DFT results

crystal & system & method & shortest Cr–Zn separation, defect charge +2 [Å] \\
\hline
zinc-blende ZnTe & interstitial Cr & r2SCAN+rVV10 & 2.79 \\